Formula, Space group, Method, Worst-axis ρ_0λ [×10⁻¹⁶ Ω m²]
monoclinic Sn3Pd2Ca3, C2/m, DFT-r2SCAN, 24.0